Computed values

InY₃O₆ (No. 148) by derived from a search for surface states (r²SCAN) -> semi-local surface gap normalised to the bulk value, E_g,surf/E_g,bulk 64 %
CuCdAlS3 (Cm) by derived from a search for surface states (r²SCAN) -> semi-local surface gap normalised to the bulk value, E_g,surf/E_g,bulk 100 %
Sr3Ge2O7 (I4/mmm) by derived from a search for surface states (r²SCAN) -> semi-local surface gap normalised to the bulk value, E_g,surf/E_g,bulk 100 %
GaInS₃ (No. 169) by derived from a search for surface states (r²SCAN+rVV10) (remark: may differ on a face or cut of like energy) -> semi-local surface gap normalised to the bulk value, E_g,surf/E_g,bulk 90 %